First-principles data

Crystal  System  Method  Remark  Lower limit of log10 of the uptake rate on TiN(100) over that on Al2O3 (250 °C)  Lower limit of log10 of the uptake rate on TiN(100) over that on Al2O3 (350 °C)  Upper limit of log10 of the uptake rate on TiN(100) over that on Al2O3 (250 °C)  Upper limit of log10 of the uptake rate on TiN(100) over that on Al2O3 (350 °C)
bare TiN(100) vs. a-Al2O3, σ(OH) = 7.2 nm⁻²  initial uptake of bis(ethylbenzene)molybdenum after the inhibitor aniline (100 Pa; a full layer wherever it stays), precursor partial pressure 10 Pa  transition-state theory on rev-vdW-DF2//r2SCAN+rVV10 (no better than guessing on published processes)  this method missed its lab check on sticking probabilities; first steps on ideal surfaces, not a film's selectivity; one patch of a glass that a learned potential made; the limits are for a further step that takes 1 s or no time; the slab has a lower form; this approach missed its lab check on selectivity; uptake on TiN(100) may be too low  -32.4  -27.1  -29.1  -22.1